{"formula": "Se-site O2 substitutional in a freestanding trigonal-prismatic (2H) WSe2 monolayer", "xc": "dielectric-dependent range-separated hybrid r2SCAN", "stable defect charge q (EF = midgap) [e]": 0.00, "maximum stable charge state [e]": 0.00, "most negative thermodynamically stable charge [e]": -1}